Computed values

Mg5ZnS6 (space group C2/m), uniaxially strained by +2% along [100], zero transverse strain
functional: GGA-PBEsol
average electron effective mass: 0.38 m₀

ZnSnO2 (space group Imma)
functional: MACE-MPA-0+D3(BJ) (machine-learned potential)
cell volume per atom: 17.2 A^3/atom

SrAl2HfO6 (space group P4/mmm)
functional: SevenNet-l3i5 (machine-learned potential)
cell volume per atom: 10.2 A^3/atom

NbMoSe4 (space group Cm), under uniaxial strain of +0.75% in the [100] direction
functional: rev-vdW-DF2
DOS near E_F (about ±0.2 eV): 0.625 states/eV per atom
E_strain: 0.132 meV/atom
uniaxial stress (tension positive): 0.374 GPa